HSE06 on r²SCAN geometries run on In-Ga-Zn oxide (amorphous, 1:1:2 metal atomic ratio), In atom (neighbours O at 2.09, 2.11, 2.16, 2.20 and 2.21 Å; nearest metal In at 3.03 Å; 6.34 Å from the defect) at an O vacancy holding one H (charge 0; as H on metal; the missing O was bonded to 2 Ga and 1 Zn; nearest metals In at 1.9 Å, Zn at 2.2 Å, Ga at 2.7 Å, In at 3.0 Å and Ga at 3.1 Å) (remark: a learned potential made the glass; it may ionize in a larger cell; this form is never the stable one in HSE06) finished: atomic s spin population ρs in the PAW sphere = 0.001 electrons, p component of the local spin magnetization in the PAW sphere = 0.000 electrons, on-site d spin population (PAW sphere) = 0.000 electrons